{"compound": "Ni2O(BO3)", "space_group": "Pnma", "method": "r2SCAN+U", "valence-band separation Ev1 − Ev2 within the VBM spin channel [eV]": 0.00}
{"compound": "tetragonal CoMgLa2Sr", "space_group": "P4/mmm", "method": "DFT-r2SCAN", "strontium 4d density of states at the Fermi energy per eV per strontium atom": 0.58, "lanthanum 5d density of states at the Fermi energy per eV per lanthanum atom": 0.82, "lanthanum 4f density of states at the Fermi energy per eV per lanthanum atom": 0.066, "cobalt 3d density of states at the Fermi energy per eV per cobalt atom": 0.43}
{"compound": "tetragonal CoNiMg6O8", "space_group": "P4/mmm", "method": "r2SCAN+U shifted to the HSE06 gap", "refractive index n (λ → ∞)": 1.82, "ε∞": 3.30, "real refractive index (589 nm)": 1.84, "Δn (long-wavelength limit)": 0.002, "birefringence at 589 nm": 0.003, "Abbe value": 40}
{"compound": "monoclinic ZnAgIrLa2", "space_group": "P2_1/m", "method": "DFT-r2SCAN", "formation energy from the elements [eV/atom]": -0.52}
{"compound": "Sr2Pd6GaSi", "space_group": "C2/m", "method": "DFT-r2SCAN", "n(Si 3p) per atom summed over filled states": 2.9, "centroid of the occupied Si 3p PDOS (EF = 0) [eV]": -3.60}
{"compound": "orthorhombic La2TeO6", "space_group": "P2_12_12_1", "method": "DFT-r2SCAN", "Vzz(Te) [×10²¹ V/m²]": -2.36, "tellurium electric field gradient (EFG) asymmetry parameter": 0.90}
{"compound": "BaSb2S4", "space_group": "P21/c", "method": "r2SCAN+rVV10", "energy above the ground-state hull [meV per atom]": 0.0, "cohesive energy of the solid [eV/atom]": 3.89, "calculated density [g/cm³]": 4.55, "DFT+SOC formation energy [eV/atom]": -1.009}
{"compound": "MoMn2GeN", "space_group": "P4/mmm", "method": "DFT-r2SCAN", "Mn–N nearest-neighbor distance [Å]": 1.96, "Mo–N nearest-neighbor distance [Å]": 2.05, "Mo–Ge nearest-neighbor distance [Å]": 2.78}